Cd1 Se2 Te3 Zn4 in R3m by HSE06 => E_form -0.69 eV atom⁻¹
Cu1 O2 Sc1 in Pna21 by MACE-MPA-0 (machine-learned potential) => E_form -2.27 eV atom⁻¹
Al5 Cu1 Mo1 Nb1 in Pmm2 by MACE-MPA-0 (machine-learned potential) => E_form -0.33 eV atom⁻¹
Cl6 Cs1 Re1 in R-3 by PET-OMat-S (machine-learned potential) => E_form -1.21 eV atom⁻¹
Cd4 Mg1 S4 Se1 in R3m by PET-OMat-S (machine-learned potential) => E_form -0.79 eV atom⁻¹
Ni4Mg2In5Sn in P-42m by PET-OMat-S (machine-learned potential) => E_form -0.14 eV atom⁻¹
Cu1 Li1 Mg1 Zn1 in F-43m by r2SCAN => E_form -0.04 eV atom⁻¹
Au4 Bi1 In4 Sb3 in P-43m by PBEsol => E_form -0.07 eV atom⁻¹
Ca2 Ge1 Se4 Sn1 in P2/m by HSE06 => E_form -1.18 eV atom⁻¹
Hf2 Mo1 Sb1 in P4/mmm by PBEsol => E_form -0.32 eV atom⁻¹
Ag3 Au1 Hf2 in P4mm by AM05 (remark: doubtful: it includes the strain energy of another functional's geometry) => E_form -0.19 eV atom⁻¹
Cu1 Li1 O4 Sc2 in R-3m, m/n superlattice, m = 2, n = 2 by HSE06 => E_form -2.80 eV atom⁻¹
Hf3 Ru4 Sb4 Zr1 in P-43m by r2SCAN+SOC => E_form -0.62 eV atom⁻¹
C1 N2 Ti6 Zr3 in C2/m by HSE06 => E_form -0.90 eV atom⁻¹
Si2 Ta2 V1 Zr1 in Cm by HSE06 (remark: doubtful: it includes the strain energy of another functional's geometry) => E_form -0.58 eV atom⁻¹
As1 La1 Mg1 O1 in P4/nmm by r2SCAN => E_form -2.26 eV atom⁻¹
Ba2 Cd2 In1 in Immm by PET-MAD-S 1.6 (machine-learned potential) => E_form -0.44 eV atom⁻¹
Mo1 Nb1 S1 Se3 in P3m1 by HSE06+D3(BJ) => E_form -0.90 eV atom⁻¹
Mo1 Ta2 in P-3m1 by PBEsol => E_form -0.11 eV atom⁻¹
Al1 I8 In1 Y2 in P-1 by LDA => E_form -1.38 eV atom⁻¹
Fe1 Mn1 Ru4 Ta2 in I4/mmm by HSE06 => E_form -0.48 eV atom⁻¹
Hg1 Pb2 Se1 Te2 in P1 by r2SCAN => E_form -0.40 eV atom⁻¹
Lu1 O4 V1 in P2/c by LDA => E_form -3.30 eV atom⁻¹
Hf2Nb3N4 in P-3m1 by r2SCAN => E_form -1.40 eV atom⁻¹
Ba1 Mg1 O1 S1 in P63mc by HSE06 => E_form -2.28 eV atom⁻¹
Lu4 S4 Se1 Te1 in C2/m by HSE06 => E_form -2.11 eV atom⁻¹
B4 Rh2 Ta1 in Immm by SCAN+rVV10 (remark: doubtful: it includes the strain energy of another functional's geometry) => E_form -0.54 eV atom⁻¹
La4Cr4SeS in C2/m by r2SCAN (remark: not the ground state; doubtful) => E_form -0.38 eV atom⁻¹
Rb2SiH6 in Fm-3m by LDA => E_form -0.33 eV atom⁻¹
Al7 Ba2 Ga1 in P-4m2 by PBEsol => E_form -0.28 eV atom⁻¹
Ir3Cu in Pmmm by HSE06 => E_form 0.12 eV atom⁻¹
Al3 As5 B1 In1 in R3m by optB88-vdW (remark: doubtful: it includes the strain energy of another functional's geometry) => E_form -0.22 eV atom⁻¹